We ran rev-vdW-DF2 on the band of the Hf-Cl stretch of Cl bonded to Hf (the higher in wavenumber of 2 such; one mode per cell) at the reacting site before the step HfCl3* → HfCl2* + Cl* (earlier: HfCl4 dissociates at its bond to Cl) on pristine Si(100) in the p(2×2) asymmetric-dimer structure (lateral cell size 1.2 nm²) and found that its vibrational frequency in the harmonic approximation is 383 1/cm.
When a Zn atom (bonded to 4 O; 3.09 Å from the defect) at interstitial H (charge +1; as a hydroxyl; nearest metals Zn at 2.4 Å, Zn at 2.4 Å, Zn at 2.5 Å, In at 2.8 Å and Ga at 2.8 Å) in amorphous In-Ga-Zn-O (In:Ga:Zn = 1:3:6) is calculated with LAK on r2SCAN geometries (remark: such values missed their lab check; a learned potential made the glass; includes a lasting rearrangement of the glass), the ⁶⁷Zn quadrupolar coupling constant C_Q is -16.7 MHz.
When the band of the Si-O stretch of OH bonded to Si (mixed with the bend of OH bonded to Si; motion of the slab's own bonds; the lower in wavenumber of 2 such; one mode per cell) at the reacting site after the step O-H* + Hf(MeCp)2Me(OMe) → O-Hf(MeCp)Me(OMe)* + MeCpH on α-cristobalite SiO2(101) with 4.9 single silanols per nm² (1.6 nm² cell) is calculated with r2SCAN+rVV10 (remark: not checked against measurements; the product may have lower forms), the IIR per cell (E ⊥ surface) is 86 km/mol.
When gaseous Sc(OAc)3 (name: tris(acetato)scandium) is calculated with B2GP-PLYP-D3(BJ)//ωB97X-D3(BJ) (remark: not checked against measurements), the first adiabatic ionization energy (cation relaxes to a rearranged structure) is 9.76 eV.
We ran r2SCAN-D4//ωB97X-D3(BJ) on the protolytic elimination of HCl from RuCl4 + N2H4 to form Ru(NH2NH)Cl3 in the gas phase (remark: the same calculation in ωB97M-V missed its lab check on activation energies; a ground state's spin is unsure; spin-contaminated) and found that its 298 K activation enthalpy for the singlet channel measured from the separated-reactant asymptote is -73.0 kJ mol⁻¹.
We ran HSE06 on r2SCAN geometries on an In atom (neighbours O at 2.05, 2.10, 2.12, 2.19 and 2.28 Å; nearest metal Ga at 3.05 Å; 2.29 Å from the defect) at an O vacancy with one H 3.7 Å away (charge 0; as H on metal; the missing O was bonded to 3 Ga; the metals nearest to the vacant site are Ga at 1.7 Å, In at 2.2 Å, In at 2.3 Å, In at 3.0 Å and Ga at 3.4 Å) in In-Ga-O in the amorphous phase (In:Ga at. ratio 1:2) (remark: a learned potential made the glass; this form is never the stable one in HSE06) and found that its s contribution to the local spin moment in the PAW sphere is 0.007 electrons, its p-projected spin density integrated over the atomic PAW sphere is 0.006 electrons and its d-orbital spin population in the atom's PAW sphere is 0.005 electrons.
When vacancy-compensated Gd-doped Pca2₁ Hf0.5Zr0.5O2, Gd on 12.5% of cation sites and vacancies on 3.12% of O sites (in-plane lattice fixed to the polar phase's (111) plane at 0% biaxial strain, most stable orientation of this phase, one Hf14Zr14Gd4O62 special quasirandom structure) is calculated with HSE06 on r2SCAN+rVV10 geometries (remark: not checked against measurements), the energy above the polar Pca2_1 film is 0.0 meV per formula unit.
When aqueous-phase scission of the germanium–oxygen bond in Ge(OH)3-OGe(OH)3 (a molecular model for GeO2) by the OH⁻ ion (associative attack at 1 molar etchant, with 4 more water molecules included explicitly) is calculated with ωB97M-V/SMD//B3LYP-D4 (remark: this method missed its lab check), the electronic part (gas phase) of the Gibbs activation barrier at 25 °C is 22.1 kJ mol⁻¹, the continuum solvation contribution to the Gibbs energy of activation at 25 °C is 10.2 kJ mol⁻¹, the ΔZPE‡ at 25 °C is 0.3 kJ mol⁻¹, the thermal enthalpy term ΔH‡_therm of the Gibbs energy of activation at 25 °C is -3.4 kJ mol⁻¹ and the contribution of the entropy of activation to ΔG‡ at 25 °C (−TΔS‡) is 6.2 kJ mol⁻¹.
When the protolytic elimination of CH4 from Si(CH3)4 + CH3OH to form Si(CH3)3(OCH3) in the gas phase is calculated with transition-state theory with Eckart tunneling on CCSD(T)//ωB97X-D3(BJ) (remark: the same calculation in ωB97M-V missed its lab check on rates), the log10 k_HPL at 100 °C (k in cm³/molecule/s) is -40.4, the log10 k_HPL at 200 °C (k in cm³/molecule/s) is -34.8, the log10 k_HPL at 300 °C (k in cm³/molecule/s) is -31.1 and the log10 k_HPL at 400 °C (k in cm³/molecule/s) is -28.5.
We ran ωB97M-V/C-PCM//B3LYP-D4 on the aqueous cleavage of the Si-O bond of Si(OH)3-OC2H5 (a cluster model of deposited SiO2) by water (3 further explicit waters, in pure water, associative path) (remark: this method missed its lab check) and found that its free energy of activation ΔG_act (25 °C, max. rise from reactants or any prior minimum) is 102.5 kJ mol⁻¹ and its common logarithm of the transition-state theory (TST) rate per bond per second in pure water at 25 °C is -5.2.
When P on In's site next to interstitial H in zinc-blende InP in F-43m (charge +1, C3v symmetry, local vibrational mode: the 9th highest of 9 found about its light atoms, 2-fold degenerate, in a phonon gap) is calculated with r²SCAN (remark: its lab check passed, but had no case like this; further local modes may be missing), the vibrational frequency in the harmonic approximation is 188 1/cm.
When indium metal in I4/mmm (body-centred tetragonal structure, in shear on (011) along [11-1], other stresses relaxed) is calculated with r²SCAN (remark: in r2SCAN the structure is unstable, or nearly so, even before it's strained), the change in volume when sheared to 1.4% strain is 0.0 %, the change in volume when sheared to 2.4% strain is 0.0 %, the change in volume when sheared to 3% strain is 0.0 %, the change in volume when sheared to 3.5% strain is -0.1 %, the change in volume when sheared to 3.9% strain is 0.0 % and the change in volume when sheared to 4.4% strain is 0.0 %.
When a neutral Si atom on P's site in clean InP(110) (1.47 nm² cell) is calculated with r2SCAN+rVV10, the mean bond distance from Si in the top atomic layer to neighbouring host atoms is 2.57 Å, the average silicon–host bond length (silicon in the second atomic layer) is 2.56 Å, the average silicon–host bond length (silicon in the third atomic layer) is 2.57 Å, the average silicon–host bond distance in the fourth atomic layer is 2.54 Å and the d_avg of the Si–host bonds with Si in atomic layer 6 is 2.54 Å.
When an In-for-Ga substitution complexed with an interstitial H atom in gallium mononitride (charge +1, atom: N with 1 H at 1.03 Å, 3 Ga at 2.04 to 2.05 Å and 1 In at 2.23 Å, 1.0 Å from the defect) is calculated with PBEsol ΔSCF on r2SCAN geometries (remark: such values missed their lab check), the N 1s core-level shift relative to the perfect crystal is 1.39 eV.
When a Si-for-Al substitution complexed with a Te-for-As substitution in aluminium arsenide (charge 0, C3v symmetry, local vibrational mode: the 3rd highest of 3, in a phonon gap) is calculated with r²SCAN (remark: its lab check passed, but had no case like this), the vibrational frequency in the harmonic approximation is 245 1/cm, the vibrational wavenumber in the harmonic approximation using a cell with 64 sites and a single k point is 250 1/cm and the wavenumber ν̃ in the harmonic approximation (Si-30 replacing Si-28 on the defect's Si site) is 240 1/cm.
When an O atom (bonded to 2 In and 2 Ga; 3.65 Å from the defect) at interstitial H (charge +1; as a hydroxyl; nearest metals Ga at 2.4 Å, Ga at 2.4 Å, Ga at 2.7 Å, In at 3.1 Å and Ga at 3.1 Å) in amorphous In-Ga-Zn-O (In:Ga:Zn = 1:4:1) is calculated with HSE06 on r2SCAN geometries (remark: such values missed their lab check; a learned potential made the glass), the ¹⁷O quadrupole coupling constant (C_Q) is -2.88 MHz.